Computed values

HSE06 hybrid DFT predicts that MgZn4SSe4 (R3m, No. 160) (at 1.5 GPa) has a calculated E_g^dir of 2.679 eV.
GGA-PBEsol predicts that MgCd2Ir9 (Imm2, No. 44) has a V/N of 15 Å3/atom.
evGW@r2SCAN gives Li2ZnSi (F-43m, No. 216) a calculated band-gap energy of 0.6 eV.
r2SCAN meta-GGA predicts that Zr3Ti3Ge2As (P-62m, No. 189) has a V/N of 18 Å3/atom.